Compound  Symmetry  Functional  Remark  Result  observed
chalcopyrite GaAgS₂  I-42d  revPBE+D3  -  optical dielectric constant 6.96  electronic permittivity = 5.7 (chalcopyrite)
gillespite I (FeBaSi₄O₁₀)  -  AM05  in its own antiferromagnetic order  magnetic moment 0.00 Bohr magnetons per atom  -